{"compound": "LaZnAl2Ga", "space_group": "I4mm", "method": "HSE06", "density of states within about 0.2 eV of the Fermi energy [states/eV per atom]": 0.171}